Computed values

Q: What does HSE give for a neutral O vacancy (site 1 of 3) in SrHfP2O8 (space group C2/m) (36-atom cell, from the pure elements)?
A: The energy of formation is 4.80 eV.